{"compound": "orthorhombic PbNbTa7", "space_group": "No. 44", "method": "r2SCAN meta-GGA", "V/N [A^3/atom]": 18.7}